DFT results

r2SCAN predicts that the tetragonal HfTi2Al2 (100) surface [P4/mbm] (3.7-Å-thick slab) has a N(E) within ~0.2 eV of EF of 1.246 states/eV per atom.
r2SCAN gives the (110) surface of PtIn5 [I4/mcm] (3.5 Å film) a N(E) within ~0.2 eV of EF of 0.538 states/eV per atom.